Computed values

Task: estimate the r²SCAN result for Ti2Ni2Rh in P4/mbm.
Answer: resistivity times mean free path along worst axis 11.0 ×10⁻¹⁶ Ω m²